Calculated properties

hexagonal La2O3, pair made of La-site Ge and interstitial O (Ge_La–O_i), charge +2, spin 1/2, about C1 symmetry, nucleus: La with 7 O at 2.31 to 2.72 Å, 3.64 Å from the atom with the most spin by DFT-HSE06 (remark: the isotropic part lacks core polarization) -> lanthanum-139 principal hyperfine constant closest to zero 4.08 MHz, ¹³⁹La A-tensor principal component (intermediate in magnitude) 4.12 MHz, largest-magnitude principal value of the HFC tensor A(¹³⁹La) 29.3 MHz
pristine W(110), Cl atom (bonded to Si) of intact adsorbed SiH2Cl2, surface concentration Γ = 0.88 nm⁻² by r2SCAN ΔSCF on r2SCAN+rVV10 geometries (remark: not checked against measurements; at best metastable, as a reacted form is lower) -> Cl 2p3/2 binding energy shift relative to Cl bonded to Si in gas-phase SiH2Cl2 (work function of the adsorbate-free surface added) -2.44 eV, Cl 2p3/2 BE shift, initial-state part (adsorbate-free surface WF added, reference: Cl bonded to Si in gas-phase SiH2Cl2) -0.02 eV, electronic relaxation part of the work-function-corrected chlorine 2p3/2 XPS shift vs. Cl attached to Si in SiH2Cl2 vapour (Φ of the adsorbate-free surface added) -2.42 eV